Simulation summary

[r²SCAN molecular dynamics] one-layer-thick 2D WS₂, one impact of a neutral 25 eV Ar atom, incident along the normal, on a line that passes 1.08 Å from S at the top and 1.12 Å from W 1.6 Å below the top, slab at 0 K, depths below the host's highest atom, negative above it (remark: one trajectory, not a mean): substrate kinetic energy E_k at 681.5 fs = 8.60 eV
[r²SCAN+rVV10] shorted capacitor of wurtzite Al0.67Sc0.33N (0001) on Ti-ended TiN(111) and under W(110), 8 cation planes thick, ordered alloy with zigzag chains of the rarer cation, rock-salt TiN and bcc W strained to fit the film, abrupt single-domain model, polarized away from the top interface, planes counted from the interface that the polarization points away from (remark: not checked against measurements; the bottom electrode is strained by up to 5.6%): layer-averaged cation Bader charge (cation layer 1) = 2.18 e, layer-averaged cation Bader charge (cation layer 2) = 2.22 e, layer-averaged cation Bader charge (cation layer 3) = 2.22 e, layer-averaged cation Bader charge (cation layer 4) = 2.22 e, layer-averaged cation Bader charge (cation layer 5) = 2.22 e, layer-averaged cation Bader charge (cation layer 6) = 2.22 e
[RPBE//rev-vdW-DF2] scission of surface-bound Mo(CH₂CHCHCH₂)₃ into surface-bound Mo(CH₂CHCHCH₂)₂ and CH₂CHCHCH₂ on Mo(110) predosed with H to 11.4 atoms/nm², 1.75 nm² cell (remark: the barrier may be far too high, as the path may not begin at the reactant's lowest pose): E_a,app (from the gas-phase reactant) = 1.68 eV
[hybrid DFT (HSE06)] HfZrO4 (Pc), Y on Zr's site next to a vacancy of O, on the O site with 1 Hf + 2 Zr neighbours at a mean 2.11 Å, net spin 0 μB at charge -1 and 1 μB at charge -2, in a metastable form at charge -1 (remark: one charge is never the lowest (negative U); the pair isn't bound at some charges; such barriers missed their lab check, and real ones can be far lower): classical electron capture barrier at charge -1 from the configuration coordinate diagram = 0.08 eV
[binary-encounter-Bethe (BEB) theory on Hartree-Fock orbitals with an ωB97M-V threshold] gaseous As(SMe)3, name: tris(methanethiolato)arsine (remark: not checked against measurements): total ionization cross section at an incident electron energy of 10 eV = 0.559 Å², total ionization cross section at an incident electron energy of 12 eV = 2.08 Å², total ionization cross section at an incident electron energy of 15 eV = 5.09 Å², total ionization cross section at an incident electron energy of 20 eV = 10.5 Å², total ionization cross section at an incident electron energy of 30 eV = 17.7 Å², total ionization cross section at an incident electron energy of 50 eV = 22.9 Å²
[HSE06 ΔSCF on r²SCAN geometries] amorphous In-Zn-O with In:Zn = 1:3, O atom (neighbours Zn at 1.92 Å (which has 4 O), Zn at 1.96 Å (3 O), In at 2.12 Å (5 O), Zn at 2.27 Å (3 O); 2.71 Å from the defect) at interstitial H (charge -1; as H on metal; nearest metals Zn at 1.6 Å, Zn at 1.7 Å, In at 3.0 Å, Zn at 3.0 Å and In at 3.1 Å) (remark: not checked against measurements; a learned potential made the glass; the structure isn't a minimum in HSE06; usually not the lowest form at this charge; without the cell's charged background, about 0.2 eV higher per unit of positive charge): XPS chemical shift ΔE_b of the O 1s level relative to its mean in the defect-free film = -0.38 eV
[DD-PBE0 on HSE06 geometries] 4H-SiC, S_C, 4H polytype, charge +1, spin 1/2, on the hexagonal site of C, about Cs symmetry, nucleus: S with 4 Si at 2.18 to 2.31 Å, part of the defect, 2.31 Å from the atom with the most spin (remark: the isotropic part lacks core polarization): ³³S Fermi contact hyperfine coupling = 52.6 MHz, ³³S axial hyperfine coupling constant b (where A∥ = a + 2b) = 1.42 MHz
[DFT (r2SCAN)] α-Al2O3 (R-3c), As on O's site, net spin 0 μB at charge +3 and 1 μB at charge +2, in a metastable form at charge +3 (remark: it has rearranged away from the named sites; one charge is never the lowest (negative U); such values missed their lab check): 0 K emission peak width (FWHM) for capture of a CBM electron by the +3 charge state = 0.76 eV
[RPBE on rescaled r²SCAN geometries] Ni₂Al₃ intermetallic (P-3m1), mode I cleavage on (11-20), D513 structure, cut between atomic planes 2.00 Å apart, with Ni and Al outermost on both sides (remark: not checked against measurements): relaxed W_sep (1×1 cell, total for the two surfaces) = 3.07 J/m2, rigid decohesion energy (sum over both surfaces, no relaxation) = 3.12 J/m2, ideal cleavage strength (rigid separation, estimated at the opening where the r2SCAN stress peaks) = 22.0 GPa
[r²SCAN on r²SCAN+rVV10 geometries] GaN(10-10), with one F on each top Ga and one H on each top N, Cl atom (in Cl4Hf; bonded to Hf, and to Ga of the surface; accepting an H bond from N) of reacted HfCl4 (turned into Cl4FHf (with F from the slab, on F and Ga)), coverage 1.01 per nm² (remark: other products may be lower): ground-state Bader charge of Cl = -0.59 e, net Bader charge of the core-ionized chlorine atom, core-hole charge included = 0.06 e, Bader electrons gained by the adsorbate upon core-hole creation (overestimates the charge transfer) = 0.25
[rev-vdW-DF2] SiH₂Cl₂ on CoSi₂(111), Si-terminated, precovered with acac (3.4 nm⁻²), 1.49 nm² cell, acac: acetylacetonate (remark: the surface itself rearranges; the layer rearranges into a lower form than its reference; an adsorbed state may be short-lived; the layer has a lower arrangement that the search missed): Bader net charge Q_ads = 0.00 e, adsorption-induced work function change = -0.08 eV, upper end of the adsorbate's harmonic vibrational spectrum = 2220 cm^-1
[B3LYP-D4/C-PCM with no outer waters] aqueous [Mn(C2H3O2)2(H2O)3], distorted octahedral, sextet, ligand bound by 3 carboxyl O; ligand, in any protonation state: acetate: harmonic wavenumber of the highest-frequency mode = 3833 cm^-1